With derived from HSE06, and from the study of doping limits (r2SCAN+rVV10, against HSE06's band edges), we obtain for CdIn4Sb4S (space group Cm, No. 8) an energy span from the hole-doping limit to the electron-doping limit of 0.83 eV.

With r2SCAN meta-GGA, we obtain for Tl2Ag2GeTe4 (space group Fmm2, No. 42) a volume per atom of 30.7 Å^3/atom.

Calculations on a neutral N vacancy in Ca2InPN4 (space group Pmn21) (N-rich) with r2SCAN meta-GGA yield a formation energy of 1.66 eV.

Calculations on Na3Sr2TaO6 (space group C2/m, No. 12) with r2SCAN meta-GGA yield a calculated E_g (direct) of 4.38 eV.

Calculations on yttrium monochloride (YCl) (space group R-3m, No. 166) with r2SCAN+D4 (remark: the magnetic order is undecided) yield a total magnetic moment per atom of 0.43 μB per atom.

Calculations on calcium pyroantimonate (Ca2Sb2O7) (space group Imma, No. 74) with r2SCAN+rVV10 yield a modulus of rigidity of 98 GPa and a tensile modulus of 243 GPa.

Calculations on BiGaTeO6 (space group P-31c) with r2SCAN+rVV10 yield a volume per atom of 12.7 Å^3/atom.

With r2SCAN meta-GGA, we obtain for Sr7PdRh8Te8O48 (space group C2, No. 5) (remark: the magnetic order is undecided) a highest magnetic moment on any atom of 1.32 Bohr magnetons, a magnetisation μ_0M of 0.02 T and a ferromagnetic stabilization energy relative to the lowest competing magnetic order of -3 meV per magnetic atom.

With the study of doping limits (r2SCAN, against HSE06's band edges), we obtain for barium hexathiohypodiphosphate (Ba2P2S6) (space group P21/c, No. 14) an upper limit of the Fermi level under n-type doping, measured down from the CBM of 0.99 eV.

Calculations on Ag2HgSiTe4 (space group I-42m) with HSE06 hybrid DFT yield a calculated E_g (direct) of 0.68 eV.

With HSE06 hybrid DFT, we obtain for MgGaO(BO3) (space group Pnma) a calculated bandgap of 5.35 eV.

With GGA-PBEsol, we obtain for Pt5Ge2 (space group C2/c) a volume per atom of 15.8 Å^3/atom.

Calculations on CdZn4Te5 (space group P3m1) with G0W0@r2SCAN (with r2SCAN's spin-orbit coupling added) yield a calculated lowest direct energy gap at the G0W0 level including spin–orbit interaction of 1.85 eV and a calculated G0W0+SOC direct–fundamental gap difference of 0.00 eV.

Calculations on the (01-12) surface of LuMg2SbO6 (space group R3) with r2SCAN meta-GGA (remark: may be polar) yield a surface formation energy of 1.81 J/m2.

Calculations on TaWN (space group P4/nmm, No. 129) with r2SCAN meta-GGA yield a modulus of rigidity of 192 GPa and a tensile modulus of 485 GPa.

Calculations on Ag2GeSe2S (space group Cmc21, No. 36) with HSE06 with spin-orbit coupling where it matters, averaged at 300 K, over all directions yield an average hole effective mass (HSE06) of 1.03 m_0.

With r2SCAN meta-GGA, we obtain for Nd2BiO (space group P4/nmm, No. 129) a volumetric mass density of 8.53 g cm⁻³, a signed distance to the hull of all other phases (positive above) of 17 meV per atom and a density of states at the Fermi level of 0.41 per eV per atom.

With r2SCAN+rVV10, we obtain for ThCuPO (space group P4/nmm, No. 129) a formation energy per atom of -2.21 eV per atom.

With r2SCANh, we obtain for Ba16Mn7CrO32 (space group C2/m) a formation energy per atom of -2.63 eV per atom.

Calculations on MgCoNi (space group Cmcm, No. 63) with r2SCAN meta-GGA yield a volumetric mass density of 6.01 g cm⁻³, a signed distance to the hull of all other phases (positive above) of 33 meV per atom, a cohesive energy E_c of 3.75 eV per atom and a density of states at the Fermi level of 0.55 per eV per atom.

Calculations on Cd2Si(P2O7)2 (space group C2/c, No. 15) with r2SCAN meta-GGA yield an incompressibility of 51 GPa.

With r2SCAN meta-GGA, we obtain for the Ti3MoAl2 (02-21) surface (space group P-3m1, No. 164) a WF of 3.77 eV.

With r2SCAN, harmonic, we obtain for CuGeAs2 (space group I-42d, No. 122) a lowest zone-center optical phonon frequency from r2SCAN (imaginary modes shown as negative) of 77 cm^-1, a r2SCAN frequency of the highest-lying Γ phonon before the LO-TO correction of 256 cm^-1, a min. cell-doubling phonon freq. (r2SCAN, imaginary as negative) of 39 cm^-1, an ω_max (r2SCAN) of 256 cm^-1, a mean phonon wavenumber at the r²SCAN level of 166 cm^-1 and an upper-to-lower edge frequency ratio of the lowest phonon band gap (r2SCAN, 1 if no gap) of 1.

With r2SCAN meta-GGA, we obtain for FeCo2Sn3 (space group Pmma, No. 51) a volume per atom of 17.5 Å^3/atom.

Calculations on Al substituting for Sn in orthorhombic zinc tin nitride (space group Pna21, No. 33) with the study of a defect (r2SCAN, against HSE06's band edges) yield an energy of formation of the defect with the Fermi energy at the gap centre, in the growth limit that favours it of 1.35 eV.

With r2SCAN+rVV10, against HSE06's band edges, we obtain for an interstitial H atom in Lu2MgS4 thiospinel a trap depth of the deepest defect level, relative to the nearest band edge of 0.88 eV, a position of the defect's donor level below E_CBM of 0.88 eV and an energy of the defect's acceptor level (E_VBM = 0) of 1.99 eV.

Calculations on the V2Cu3Sb4 (11-20) surface (space group P63/mmc, No. 194) with r2SCAN meta-GGA (remark: on (11−20), O next to V, H to Cu and V) yield a r2SCAN E_act for surface dissociation of H2O (gas-phase initial state) of 0.25 eV, an activation barrier E_a for H2O(ads) dissociation calculated with the r2SCAN functional of 1.07 eV, an energy of the H2O dissociation transition state with the r2SCAN functional of 0.25 eV and an adsorption energy ΔE_ads of H2O dissociated into neighboring fragments, calculated with r2SCAN of -0.50 eV.

With a hydrogen-like model (on r2SCAN's band mass), we obtain for an interstitial H atom in bixbyite indium sesquioxide (space group Ia-3, No. 206) (remark: a hydrogen-like estimate) a position of the defect's donor level below E_CBM of 0.03 eV and a trap depth of the deepest defect level, relative to the nearest band edge of 0.03 eV.

Calculations on Fe3B2 (space group Cmmm, No. 65) with r2SCAN meta-GGA yield a formation energy per atom of -0.23 eV per atom.

Calculations on InI2Br (space group P1, No. 1) with HSE06 hybrid DFT yield a calculated E_g (direct) of 2.74 eV and a calculated band gap in the presence of spin-orbit coupling of 2.29 eV.

With GGA-PBEsol, we obtain for the NbMoB (130) surface (space group Cmcm, No. 63) a surface formation energy of 3.64 J/m2.

Calculations on the YAlSi (111) surface (space group Cmcm, No. 63) with r2SCAN meta-GGA yield a surface formation energy of 1.33 J/m2.